When AlB2N3 (Cm) (at 1.5 GPa) is calculated with GLLB-SC, the mean electron effective mass is 1.03 electron masses.
We ran N12 on C$_{10}$H$_8$P$_3$O$_6$V (C2, No. 5) (remark: doubtful) and found that its mean electron effective mass is 5.69 electron masses.
When ordered Zn$_{0.4}$Cd$_{0.6}$Se$_{0.1}$S$_{0.1}$Te$_{0.8}$ (P1, No. 1) (-1% biaxial strain in the (001) plane) is calculated with GGA-PBEsol, the mean electron effective mass is 0.07 electron masses.
We ran GGA-PBEsol on BaGa$_2$B$_2$Se$_7$ (R32, No. 155) and found that its mean electron effective mass is 0.54 electron masses.
When rocksalt rubidium fluoride (Fm$\bar{3}$m, No. 225) (+2% uniaxial strain along [001]) is calculated with r²SCAN, the mean electron effective mass is 0.47 electron masses.
We ran GGA-PBEsol on Rb$_2$InGaAs$_2$O (Cm, No. 8) (at 4 GPa) and found that its mean electron effective mass is 0.27 electron masses.
We ran vdW-DF-C09 on LaSeCl (Pmmn, No. 59) (on the lattice of YSeCl) (remark: doubtful) and found that its mean electron effective mass is 0.68 electron masses.
We ran r²SCAN+rVV10 on In2SeS (R3m) and found that its mean electron effective mass is 0.14 electron masses.
We ran SG4 on ordered AuInS$_{1.5}$Te$_{0.5}$ (C2, No. 5) and found that its mean electron effective mass is 0.38 electron masses.
When Ba$_2$ZnO$_3$ (P$\bar{3}$m1, No. 164) is calculated with LMBJ, the mean electron effective mass is 0.82 electron masses.
When ordered Mg$_{0.5}$Cd$_{0.25}$Hg$_{0.25}$Te (I$\bar{4}$, No. 82) (-3% biaxial strain in the (001) plane) is calculated with GLLB-SC, the mean electron effective mass is 0.16 electron masses.
We ran r²SCAN on ordered Sr$_{0.75}$Ca$_{0.25}$CdO$_2$ (Pm, No. 6) and found that its mean electron effective mass is 0.29 electron masses.
We ran AM05 on MgMnBr$_6$ (P312, No. 149) (remark: doubtful: the gap is so narrow that the bands may be inverted) and found that its mean electron effective mass is 1.33 electron masses.
We ran HSE on RaAg$_2$SiS$_4$ (I222, No. 23) and found that its mean electron effective mass is 0.25 electron masses.
When Ca$_2$TiSnO$_6$ (Fm$\bar{3}$m, No. 225) (on the lattice of Pb2TiSnO6) is calculated with r²SCAN (remark: doubtful), the mean electron effective mass is 2.51 electron masses.
When Nb$_2$S$_5$ (Pnma, No. 62) is calculated with GGA-PBEsol, the mean electron effective mass is 0.76 electron masses.